Calculated properties

Within harmonic transition-state theory on r²SCAN+rVV10//rev-vdW-DF2, the decomposition of surface-bound CF2O to surface-bound CF2 and oxygen adatom on W(110) (remark: the same calculation in rev-vdW-DF2 missed its lab check on barriers) is found to have a decadic logarithm of the forward rate coefficient in s⁻¹ at 200 °C of 12.5, a decadic logarithm of the forward rate coefficient in s⁻¹ at 300 °C of 12.6, a decadic logarithm of the forward rate coefficient in s⁻¹ at 400 °C of 12.7, a log10 of the backward rate constant in site⁻¹ s⁻¹ at 300 °C and unit coverages of 0.4 and a log10 of the reactive sticking coefficient at 300 °C of 0.0.
Within LAK on r²SCAN geometries, an O atom (bonded to 1 In, 1 Ga and 1 Zn; 3.65 Å from the defect) at an O vacancy (charge 0; the missing O was bonded to 2 In and 2 Zn; nearest metals In at 1.7 Å, In at 2.2 Å, Zn at 2.2 Å, Zn at 2.6 Å and In at 3.4 Å) in amorphous In-Ga-Zn-O (In:Ga:Zn = 4:2:3) (remark: such values missed their lab check; a learned potential made the glass) is found to have a C_Q (e²qQ/h) of ¹⁷O of 3.71 MHz.
An In atom (bonded to 6 O; 2.94 Å from the defect) at interstitial H (charge +1; as a hydroxyl; nearest metals Ga at 2.4 Å, Ga at 2.4 Å, In at 2.9 Å, In at 3.1 Å and Ga at 3.1 Å) in amorphous In-Ga-Zn-O (In:Ga:Zn = 2:2:1) was studied in r2SCAN meta-GGA (remark: not checked against measurements; a learned potential made the glass; without the cell's charged background, about 0.2 eV higher per unit of positive charge; with the core hole its sign may differ), where its initial-state chemical shift of the In 1s binding energy from its mean in the defect-free film equals -0.13 eV and its initial-state In 1s core-level binding energy shift relative to the same atom in the defect-free structure equals 0.10 eV.
the gas-phase reaction Al(N(CH3)2)2(CH3) → AlH(N(CH3)2)(CH3) + CH3NCH2 was studied in rev-vdW-DF2//PBE0-D3(BJ) (remark: the same calculation in ωB97M-V missed its lab check), where its enthalpy of reaction at 298 K equals 154.6 kJ/mol.